Formula & Symmetry & Case & Method & Remark & Result \\
\hline
TaN & P-62m & (0001) biaxial strain, ε$_∥$ = +1.6%, ε$_⊥$ = 0 & r²SCAN & - & near-Fermi-level density of states (DOS, window half-width ≈ 0.2 eV) 0.090 states/eV per atom; strain energy per atom 13.80 meV/atom; average of the two in-plane principal stresses (tension taken as positive) 11.77 GPa \\
Y3ZnNiCuAl3 & P-6 & - & HSE06 & - & near-Fermi-level density of states (DOS, window half-width ≈ 0.2 eV) 0.528 states/eV per atom \\
MgPtGa$_3$ & I4mm & - & vdW-DF2 & - & near-Fermi-level density of states (DOS, window half-width ≈ 0.2 eV) 0.378 states/eV per atom \\
NiAu$_2$Zn & I-4m2 & - & BEEF-vdW & - & near-Fermi-level density of states (DOS, window half-width ≈ 0.2 eV) 0.381 states/eV per atom; ⟨v$_F$⟩ 7.219 10⁵ m/s; intraband plasma frequency ω$_p$ (isotropic average) 5.908 eV; bare in-plane plasma frequency ω$_p$,ab 5.169 eV; intraband plasma energy for polarisation parallel to the c axis 7.159 eV; direction-averaged resistivity scaling figure of merit (ρ$_{0λ}$) 10.92 10⁻¹⁶ Ω m² \\
CoCu$_2$In$_2$ & P3m1 & P = 16 GPa & HSE06 & - & near-Fermi-level density of states (DOS, window half-width ≈ 0.2 eV) 0.222 states/eV per atom; largest local magnetic moment (spin contribution) 1.794 Bohr magnetons \\
Zn$_3$GaAl & P6$_3$mc & - & SG4 & doubtful: the k-mesh, or the interpolation on it, may be too coarse & near-Fermi-level density of states (DOS, window half-width ≈ 0.2 eV) 0.218 states/eV per atom \\
WN & Pnma & - & OFR2 & - & near-Fermi-level density of states (DOS, window half-width ≈ 0.2 eV) 0.432 states/eV per atom; energy per atom referenced to the WC-type structure -101.0 meV/atom \\
In$_3$SbTe$_2$ & Immm & - & r2SCAN+SOC & - & near-Fermi-level density of states (DOS, window half-width ≈ 0.2 eV) 0.279 states/eV per atom \\
Y$_3$PSe$_2$ & P-3m1 & at the lattice parameters of Y$_3$PS$_2$ & vdW-DF3-opt2 & - & near-Fermi-level density of states (DOS, window half-width ≈ 0.2 eV) 0.376 states/eV per atom \\
Hf$_2$TaC$_2$ & R-3m & - & HSEsol & - & near-Fermi-level density of states (DOS, window half-width ≈ 0.2 eV) 0.575 states/eV per atom \\
Y$_2$Zr$_2$Ag & I4/mmm & - & r²SCAN & - & near-Fermi-level density of states (DOS, window half-width ≈ 0.2 eV) 1.204 states/eV per atom \\
Ba$_2$Al$_3$Si & P-6m2 & at the lattice parameters of Ba$_2$Ga$_3$Si & HSE06 & - & near-Fermi-level density of states (DOS, window half-width ≈ 0.2 eV) 0.498 states/eV per atom \\
TiSTe & P-6m2 & at the lattice parameters of MoSTe & rVV10 & - & near-Fermi-level density of states (DOS, window half-width ≈ 0.2 eV) 0.957 states/eV per atom \\
Hf$_3$Ru$_2$Ni & P4/mmm & at the lattice parameters of Hf$_3$Ru$_2$Ir & PBEsol & - & near-Fermi-level density of states (DOS, window half-width ≈ 0.2 eV) 0.723 states/eV per atom; intraband plasma frequency ω$_p$ (isotropic average) 4.397 eV; bare in-plane plasma frequency ω$_p$,ab 4.253 eV; intraband plasma energy for polarisation parallel to the c axis 4.673 eV; direction-averaged resistivity scaling figure of merit (ρ$_{0λ}$) 10.81 10⁻¹⁶ Ω m²; ρλ perpendicular to the c-axis 12.10 10⁻¹⁶ Ω m² \\
VMoAs$_2$ & P-3m1 & at the lattice parameters of VMoP$_2$ & HSE06 & - & near-Fermi-level density of states (DOS, window half-width ≈ 0.2 eV) 0.386 states/eV per atom; ⟨v$_F$⟩ 4.668 10⁵ m/s \\
TiAg & Pmma & - & HSE06 & - & near-Fermi-level density of states (DOS, window half-width ≈ 0.2 eV) 0.570 states/eV per atom; near-E$_F$ spin polarization -5.43 %; largest local magnetic moment (spin contribution) 1.304 Bohr magnetons \\
MgTiAuPt & F-43m & - & PBEsol & - & near-Fermi-level density of states (DOS, window half-width ≈ 0.2 eV) 0.756 states/eV per atom; ⟨v$_F$⟩ 4.119 10⁵ m/s; G$_{VRH}$ 42.59 GPa; Hill-averaged Young's modulus 116.8 GPa; intraband plasma frequency ω$_p$ (isotropic average) 4.792 eV; direction-averaged resistivity scaling figure of merit (ρ$_{0λ}$) 9.697 10⁻¹⁶ Ω m² \\
Ti$_2$MoRu & P4/mmm & - & WC & - & near-Fermi-level density of states (DOS, window half-width ≈ 0.2 eV) 0.814 states/eV per atom; ⟨v$_F$⟩ 4.766 10⁵ m/s \\
Ni$_2$AuGa & P4/mmm & (001) biaxial strain, ε = -1.2% & r2SCAN-L & - & near-Fermi-level density of states (DOS, window half-width ≈ 0.2 eV) 0.480 states/eV per atom; ⟨v$_F$⟩ 2.056 10⁵ m/s; strain energy per atom 2.025 meV/atom; average of the two in-plane principal stresses (tension taken as positive) -2.219 GPa \\
TaNbRu$_6$ & P4/mmm & - & HSE06 & - & near-Fermi-level density of states (DOS, window half-width ≈ 0.2 eV) 0.838 states/eV per atom \\
SrCoZn$_6$ & P4/mmm & - & LDA & - & near-Fermi-level density of states (DOS, window half-width ≈ 0.2 eV) 0.685 states/eV per atom; largest local magnetic moment (spin contribution) 0.001 Bohr magnetons \\
PbSi$_3$ & C2/m & - & PBEsol & - & near-Fermi-level density of states (DOS, window half-width ≈ 0.2 eV) 0.119 states/eV per atom \\
NbRu$_5$Al$_4$ & P4/mmm & - & vdW-DF3-opt2 & - & near-Fermi-level density of states (DOS, window half-width ≈ 0.2 eV) 0.626 states/eV per atom \\
Pt4AgTiCu4 & Pmmm & at 5 GPa & PBEsol & - & near-Fermi-level density of states (DOS, window half-width ≈ 0.2 eV) 0.501 states/eV per atom \\